Crystal & Case & Functional & Remark & Result \\
\hline
Sb_Ga-doped α-Ga$_{2}$O$_{3}$ (R-3c) at 3.12% Ga-site occupancy (1.3×10^21 cm^-3) & periodic neutral impurities, r2SCAN lattice of the undoped host, spin-orbit coupling neglected & LAK on r2SCAN geometries & not checked against measurements; the conduction band edge is ill-defined & energy of the lowest split conduction-band-edge level in the doped crystal relative to the undoped edge -1.315 eV; fraction of conduction-band-edge spectral weight in the lowest of the split levels 32 %; change in energy on doping of the second-lowest level arising from the conduction band edge splitting 0.404 eV; Bloch spectral weight of the next-to-lowest level of the split CB edge 68 % \\
Ta_Hf-doped HfS$_{2}$ (P-3m1) at 11.1% site fraction, 1.7×10²¹ Ta/cm³ & layered bulk, periodic dopants (q = 0), undoped r2SCAN+rVV10 cell, w/o SOC & TASK on r2SCAN+rVV10 geometries & not checked against measurements; its carriers are neither clearly free nor bound; the conduction band edge is ill-defined & change in energy on doping of the lowest component of the split majority-spin conduction band edge -0.507 eV; spectral weight of the lowest CBM-derived majority-spin level 66 %; shift of the second-lowest majority-spin component of the split CBM relative to the undoped CBM 0.365 eV; majority-spin spectral weight of the second-lowest split conduction-band-edge level 32 % \\